Computed values

DFT-LDA predicts that Sr₃OS₂ [P3̄m1] has a total (electronic + ionic) dielectric constant of 16.